Simulation summary

| Formula | System | Theory | Remark | Number of free electrons donated by each dopant atom |
|---|---|---|---|---|
| SiGe (space group F-43m) doped with 8.7×10²⁰ cm⁻³ Sb occupying 3.7% of the Ge sublattice | neutral dopants arranged periodically in an ordered alloy, fixed undoped r2SCAN cell, without spin-orbit interaction | r²SCAN | not checked against measurements | 1 |
| GaAs (space group F-43m) doped with 3.4×10²⁰ cm⁻³ Si occupying 1.56% of the Ga sublattice | without spin-orbit coupling, periodic arrangement of neutral dopant atoms, undoped bulk r2SCAN cell dimensions | r²SCAN | not checked against measurements | 1 |